Computed values

compound & system & theory & remark & result \\
\hline
Si0.5Ge0.5(100)-(2×1), with one H on each dimer atom, then modified (added HCl: 0.8 per nm²) & recoil ejection of H from the surface, kick along the outward normal to the H atom, which has 1 H-Ge bond to the surface and lies 0.41 Å below the highest atom, 1.22 nm² cell at 0 K & r2SCAN+rVV10 on r2SCAN geometries & not checked against measurements & frozen-atom removal energy (to take neutral H far away with every atom frozen) 3.19 eV \\
Cl-modified Al(111) (14.5 Cl nm⁻² added to the bare surface) & recoil ejection of AlCl from the surface, kick along the outward normal to the group fragment of 1 Al and 1 Cl as a whole with ligands that it shared with its neighbours, which has 8 Al-Al and 1 Cl-Al bonds to the surface and whose Al lies 5.68 Å below the highest atom, 0.83 nm² cell at 0 K & r2SCAN+rVV10 on r2SCAN geometries & the same calculation in r2SCAN missed its lab check on differences between elements' cohesive energies & frozen-atom removal energy (to take neutral fragment of 1 Al and 1 Cl far away with every atom frozen) 5.32 eV \\
Si(111) with an on-top H monolayer (one per top Si) plus an additional 0.9 HCl per nm² & recoil ejection of H from the surface, outermost H atom with 1 H-Si bond to the surface, recoil along the outward surface normal, 1.15 nm² cell, 0 K & PBEsol on r2SCAN geometries & the same calculation in r2SCAN missed its lab check on differences between elements' cohesive energies & frozen-atom removal energy (to take neutral H far away with every atom frozen) 3.47 eV \\
fluorinated α-Al2O3(0001), with 15.3 bridging F per nm², then modified (O replaced by 2 F: 0.7 per nm²) & recoil ejection of AlF from the surface, kick along the outward normal to the group AlF as a whole, which has 3 Al-F bonds to the surface and whose Al lies 1.63 Å below the highest atom, 1.37 nm² cell at 0 K & r²SCAN & not checked against measurements & frozen-atom removal energy (to take neutral AlF far away with every atom frozen) 13.19 eV \\
bare β-Si3N4(10-10) & recoil ejection of N from the surface, kick along the outward normal to the N atom, which has 3 N-Si bonds to the surface and lies 0.02 Å below the highest atom, 1.32 nm² cell at 0 K & r²SCAN & not checked against measurements & frozen-atom removal energy (to take neutral N far away with every atom frozen) 9.84 eV \\
H-modified Mo(110) (14.3 H nm⁻² added to the bare surface) & recoil ejection of Mo from the surface, outward normal kick, Mo site with 10 Mo-Mo and 3 Mo-H bonds to the surface, 1.08 Å down from the uppermost atom, 0.84 nm² surface cell at 0 K & RPBE on r2SCAN geometries & the same calculation in r2SCAN missed its lab check on differences between elements' cohesive energies & frozen-atom removal energy (to take neutral Mo far away with every atom frozen) 7.54 eV \\
bare Ir(111) & recoil ejection of Ir from the surface, kick 25° from the outward normal at a random open azimuth to the Ir atom, which has 9 Ir-Ir bonds to the surface and is outermost, 0.76 nm² cell at 0 K & r²SCAN & this method missed its lab check on differences between elements' cohesive energies & frozen-atom removal energy (to take neutral Ir far away with every atom frozen) 8.94 eV \\
amorphous Si2N2O with NH2, OH and NH at 1.7, 3.4 and 3.4 per nm² respectively & recoil ejection of Si(NH2) from the surface, kick along the outward surface normal applied to Si(NH2) as a unit, 2 Si-O and 1 Si-N surface bonds, Si 2.33 Å beneath the topmost atom, 1.18 nm² supercell, T = 0 K & HSE06 on r2SCAN geometries & not checked against measurements; a learned potential made the glass & frozen-atom removal energy (to take neutral Si(NH2) far away with every atom frozen) 14.51 eV \\